First-principles data

Compound, Space group, System, Method, VBM depth below vacuum [eV]
As2S3O12, P21/c, "(10-2) surface, ending in O over half a plane of O and O, from the bulk band edges", r²SCAN+rVV10, 8.83
SnS2O6F2, P21/c, "(010) surface, ending in 2 O over S, OF and OF, from the bulk band edges", r²SCAN+rVV10, 8.42
SnO₅S, C2/c, "(110) facet, terminated by O over OS, from the bulk band edges", HSE, 10.82
ordered Mg₀.₅Hg₀.₅SiAs₂, I4̄, "(110) facet, terminated by As over MgSi, from the bulk band edges", HSE, 5.31